| Crystal | Symmetry | Case | Theory | Ionization potential (IP) [eV] |
|---|---|---|---|---|
| Br2ClCs3(10-10) slab | P-3m1, #164 | 8.7 Å film | r2SCAN meta-GGA | 5.1 |